diffusion of the pair of substitutional Ta and a vacancy on Al sites along the Σ5 (210)[001] symmetric tilt grain boundary in L12 Al3Sc | DFT-r2SCAN (remark: not checked against measurements) | segregation energy from the same defect in bulk Al3Sc (negative if bound): -1.32 eV
diffusion of the pair of substitutional Cl and a vacancy on Al sites along the coincidence interface of Al3Sc(111) with Ta-terminated WC-type TaN(0001), matched at 1:4 surface cells, rotated by 0°, TaN strained by -1.6% and -1.6% | RPBE (remark: the same calculation in r2SCAN missed its lab check; an idealized interface) | segregation energy from the same defect in bulk Al3Sc (negative if bound): 0.14 eV
diffusion of the pair of substitutional S and a vacancy on Al sites along the coincidence interface of Al3Sc(111) with Ru(0001), 3:13 surface unit cells, twist angle 16.1°, in-plane strain in Ru of 2.7% and 2.7% | DFT-r2SCAN (remark: this method missed its lab check; an idealized interface) | segregation energy from the same defect in bulk Al3Sc (negative if bound): -1.10 eV